Simulation summary

- Cm5Re2O12 (C2/m): DFT-r2SCAN total magnetic moment 0.00 μB per formula unit
- TlCm$_{3}$O$_{6}$ (Cmc2$_{1}$, no. 36): DFT-r2SCAN total magnetic moment 0.00 μB per formula unit
- Cm4Rh3Cu (Pmm2): DFT-r2SCAN total magnetic moment 0.00 μB per formula unit
- Rb$_{3}$CmP$_{2}$S$_{8}$ (P2$_{1}$, no. 4): r2SCAN+rVV10 total magnetic moment 7 μB per formula unit, magnetization 0.22 T